[DFT-HSE06] PbSnTe2 (lead tin telluride) in R3m: a-axis lattice constant = 4.446 Å, unit cell dimension c = 24.52 Å, theoretical density = 6.897 g cm⁻³, nearest-neighbor distance averaged over all atoms = 3.061 Å, minimum first-shell coordination distance d_min of Te = 3.028 Å, longest Te bond length in the first coordination shell = 3.389 Å
[DFT-PBEsol] RbScMgBr6 in P312 (remark: without LO-TO splitting): maximum zone-center phonon frequency (no LO-TO splitting) = 292 cm⁻¹
[DFT-HSE06] BaSiS3 in C2/m: computed E_gap = 3.9 eV
[DFT-r2SCAN] CuGaCl4 (copper gallium chloride) in I-4, biaxially strained by +2% in the (001) plane, cell otherwise fixed: E_strain = 1.041 meV atom⁻¹, mean in-plane stress σ∥ (positive = tensile) = 0.316 GPa